a free-standing (101) film of 6 cation layers cut from tetragonal (P42/nmc) ZrO2, indexed on a 3.6 × 3.6 × 5.2 Å cell, bare, doped with 1 Ca for Zr and 1 O vacancy per 45 Å² cell, dopants in the second cation layer; r2SCAN on r2SCAN+rVV10 geometries (remark: the same calculation in r2SCAN+rVV10 missed its lab check; the doped film is only metastable with the dopants in the middle; includes a rearrangement of a face with the dopants in the middle); energy change on moving Ca from the film's middle to the site, negative if favorable -0.819 eV per Ca